Calculated properties

ScCo2(331) (space group Fd-3m) by DFT (r2SCAN) => E_vac − E_F 3.50 eV
MgZn3As3 (space group Imm2), (100) surface by DFT (r2SCAN) => E_vac − E_F 5.38 eV
MgRhSn2(10-1) (space group P21/c) by DFT (r2SCAN) => E_vac − E_F 4.13 eV
Sc4Ag3Ga(113) (space group P4/mmm) by DFT (r2SCAN) => E_vac − E_F 3.63 eV
HfTiSb(110) (space group I4/mmm) by DFT (r2SCAN) => E_vac − E_F 3.23 eV
W5B2S (space group I4/mcm), (112) surface by DFT (r2SCAN) => E_vac − E_F 4.26 eV
MgW2N4(501) (space group Pnnm) by DFT (r2SCAN) => E_vac − E_F 4.78 eV
MoSi2-type TaNi2(103), ISPIN = 1 by DFT (PBEsol) => E_vac − E_F 4.69 eV
V2AlB8(001) (space group C2/m) by DFT (r2SCAN) => E_vac − E_F 4.90 eV
Ru2PtGa4 (space group I4/mmm), (110) surface by DFT (r2SCAN) => E_vac − E_F 4.70 eV
Mg2Ni3Ga(20-25) (space group R-3m), ISPIN = 1 by DFT (r2SCAN) => E_vac − E_F 3.93 eV
Ni2Pd3(110) (space group C2/c) by DFT (r2SCAN) => E_vac − E_F 4.75 eV
Nb2AuN (space group Cmcm), (001) surface by DFT (r2SCAN) => E_vac − E_F 4.03 eV
LuCo2B2(105) (space group I4/mmm), ISPIN = 1 by DFT (r2SCAN) => E_vac − E_F 3.43 eV
Y3Ag2Al7 (space group R-3m), (01-12) surface by DFT (r2SCAN) => E_vac − E_F 3.82 eV
La3RhC4(001) (space group C2/m) by r2SCAN+rVV10 => E_vac − E_F 2.40 eV
LaCo9Ge4(110) (space group I4/mcm) by DFT (r2SCAN) => E_vac − E_F 3.62 eV
ε-zirconium dihydride(112) by DFT (r2SCAN) => E_vac − E_F 3.37 eV
Ca3AlGe2 (space group Pnma), (102) surface by DFT (r2SCAN) => E_vac − E_F 2.92 eV
Pd2Al(107) (space group I4/mmm) by DFT (r2SCAN) => E_vac − E_F 4.60 eV
Pd5Ag4Al(151) (space group Cmmm) by DFT (r2SCAN) => E_vac − E_F 4.70 eV
NdThCN (space group P4/nmm), (110) surface by DFT (r2SCAN) => E_vac − E_F 2.60 eV
Sc2AlSi2 (space group P4/mbm), (100) surface by DFT (r2SCAN) => E_vac − E_F 4.26 eV
Sm2Pt3Ge5 (space group Ibam), (121) surface by DFT (r2SCAN) => E_vac − E_F 3.42 eV
Pb4Hf9N6(0001) (space group R-3m) by DFT (r2SCAN) => E_vac − E_F 4.47 eV
LaCo2B2C(001) (space group I4/mmm) by r2SCAN+rVV10 => E_vac − E_F 1.91 eV
CeNi3(011) (space group Pmma), ISPIN = 1 by r2SCAN+rVV10 => E_vac − E_F 3.32 eV
Ta5C4H(130) (space group I4/m) by DFT (r2SCAN) => E_vac − E_F 3.59 eV
PbLu4Se3(100) (space group I4/mmm) by r2SCAN+rVV10 => E_vac − E_F 3.26 eV
Sc4HfN5 (space group I4/m), (001) surface by DFT (r2SCAN) => E_vac − E_F 2.29 eV
LiAuIn2(211) (space group Fm-3m) by r2SCAN+rVV10 => E_vac − E_F 3.70 eV
Zr5Ge2(100) (space group C2/c) by DFT (r2SCAN) => E_vac − E_F 3.43 eV